DFT results

Ru(EtCp)2 adsorbed on bare cubic TaN(100), distorted, adsorbed as the whole molecule, 0.65 per square nanometre
functional: r2SCAN+rVV10
remark: a lower magnetic state wasn't used; partly dissociated, with a bond stretched by over 18%; the thin slab distorts; the surface is metastable, as it has a lower form; a bond of the surface opens
shortest C-Ta bond length between adsorbate and surface: 2.27 angstrom
shortest Ru-Ta bond length between adsorbate and surface: 2.28 angstrom
largest Ru-C bond length change upon adsorption: 1.596 angstrom
largest adsorption-induced change in C-C bond length: 0.094 angstrom
largest C-H bond length change upon adsorption: 0.022 angstrom